First-principles data

Fe3Ni2(0001) in R-3m, no. 166, film thickness 12.3 Å
functional: PBEsol
net magnetization: 1.92 μB per atom